Calculated properties

compound  symmetry  method  remark  energy of mixing from SiSTe and SnSTe in the P21/c structure [meV/atom]
monoclinic SnSiS$_{2}$Te$_{2}$  P2$_{1}$  DFT (LDA)  doubtful: it includes the strain energy of another functional's geometry  1.330
Sn3SiS4Te4  P1  DFT (LDA)  doubtful: it includes the strain energy of another functional's geometry  -1.757